First-principles data

| formula | space group | case | theory | remark | result |
|---|---|---|---|---|---|
| HfPdZn4 | P4/mmm | neutral Pd-on-Zn antisite (8-fold site), 24-atom cell | WC | - | density of states within about 0.4 eV of the Fermi level 0.463 states/eV per atom |
| V13Mo3 | Amm2 | - | HSEsol | - | density of states within about 0.4 eV of the Fermi level 1.062 states/eV per atom |
| Au3In3S3TeSe2 | Cm, monoclinic | - | r²SCAN | doubtful: this method may have relaxed the cell to another structure than the given one | density of states within about 0.4 eV of the Fermi level 0.220 states/eV per atom; shear modulus (Hill average) 8.51 GPa; Young's modulus (Hill average) 23.67 GPa; energy of mixing from AuInSTe and AuInSSe in the R3m structure -1.512 meV/atom |
| TiTaAlC | P-6m2, hexagonal | vanadium at the Ti position, sublattice concentration 1/8 | r2SCAN+rVV10 | - | density of states within about 0.4 eV of the Fermi level 0.334 states/eV per atom |
| NiBiTe | P3m1, trigonal | Sb at the Bi position, sublattice concentration 1/9 | MVS | - | density of states within about 0.4 eV of the Fermi level 0.423 states/eV per atom |
| A15 triniobium germanide | - | - | OFR2 | - | density of states within about 0.4 eV of the Fermi level 1.092 states/eV per atom |
| MgLa2Ir4Si3 | C222, orthorhombic | Ni at the Ir position (site 2 of 3), sublattice concentration 1/12 | HISS | - | density of states within about 0.4 eV of the Fermi level 0.441 states/eV per atom |
| Ta5B2Ge | I4/mcm | Al substituting for B, 12.5% Al | GGA-PBEsol | - | density of states within about 0.4 eV of the Fermi level 0.368 states/eV per atom |
| CuRh2Sn2 | Pmma, orthorhombic | neutral Rh vacancy defect (10-fold site), 30 atoms/cell | HISS | - | density of states within about 0.4 eV of the Fermi level 0.339 states/eV per atom |
| W2Rh9Zn | P4/mmm, tetragonal | In at the Zn position, sublattice concentration 1/4 | r²SCAN | - | density of states within about 0.4 eV of the Fermi level 0.697 states/eV per atom |
| HfTi4Te10 | P-3m1, trigonal | Se at the Te position (site 5 of 5), sublattice concentration 1/30 | optPBE-vdW | - | density of states within about 0.4 eV of the Fermi level 0.517 states/eV per atom |
| CsRb3F8 | Immm | - | r²SCAN | doubtful: the average over energy may be far from the value at the Fermi level itself, and can even change the other way | density of states within about 0.4 eV of the Fermi level 0.796 states/eV per atom |
| W3MoRu12 | Pmm2 | neutral W-on-Ru antisite (site 2 of 8), 32-atom cell | GGA-PBEsol | - | density of states within about 0.4 eV of the Fermi level 0.941 states/eV per atom |
| Zr2MnPt9 | P4/mmm, tetragonal | - | r2SCAN+rVV10 | - | density of states within about 0.4 eV of the Fermi level 0.506 states/eV per atom; spin polarisation near the Fermi level 11.42 %; largest spin moment on one atom 4.294 μB |
| Ca2Mg3InZn8 | P-4m2, tetragonal | - | GGA-PBEsol | doubtful | density of states within about 0.4 eV of the Fermi level 0.298 states/eV per atom |
| BaCu4P2 | C2/m, monoclinic | Se at the P position, sublattice concentration 1/10 | r²SCAN | - | density of states within about 0.4 eV of the Fermi level 0.314 states/eV per atom |
| Mn2CoGe | F-43m | - | r2SCAN-L | - | density of states within about 0.4 eV of the Fermi level 1.031 states/eV per atom; spin polarisation near the Fermi level -44.60 %; largest spin moment on one atom 3.252 μB |
| FeRh4AuGa2 | P4/mmm, tetragonal | neutral Fe-on-Ga antisite (next to 4 Fe and 8 Rh), 32 atoms/cell | r2SCAN-L | - | density of states within about 0.4 eV of the Fermi level 0.708 states/eV per atom; spin polarisation near the Fermi level -2.39 %; net spin moment of the cell 22.44 μB; largest spin moment on one atom 3.118 μB |
| TaMoCo4Pt2 | Amm2, orthorhombic | Ir at the Co position (site 2 of 2), sublattice concentration 1/16 | GGA-PBEsol | - | density of states within about 0.4 eV of the Fermi level 0.853 states/eV per atom; spin polarisation near the Fermi level -7.82 %; net spin moment of the cell 5.057 μB; largest spin moment on one atom 0.493 μB |
| Zr2Zn3In3 | Pmmm, orthorhombic | Mo at the Zr position, sublattice concentration 1/8 | r2SCAN+SOC | - | density of states within about 0.4 eV of the Fermi level 0.278 states/eV per atom |
| Ag2IrF6 | P-31m, trigonal | Hg at the Ag position, sublattice concentration 1/6 | HSE06 | - | density of states within about 0.4 eV of the Fermi level 0.153 states/eV per atom; spin polarisation near the Fermi level -100 %; net spin moment of the cell 2 μB; largest spin moment on one atom 0.410 μB |
| W4Ge3Si5 | Amm2 | Bi substituting for Si (next to 3 Ge, 2 Si and 5 W), 1 in 15 | SCAN+rVV10 | - | density of states within about 0.4 eV of the Fermi level 0.167 states/eV per atom |
| MgAg2Ga5 | Pbam, orthorhombic | neutral Ag vacancy defect, 32 atoms/cell | HISS | - | density of states within about 0.4 eV of the Fermi level 0.262 states/eV per atom |
| Ta3GaC | Cmcm | Mo substituting for Ta (15-fold site), 1 in 18 | r²SCAN | - | density of states within about 0.4 eV of the Fermi level 0.363 states/eV per atom |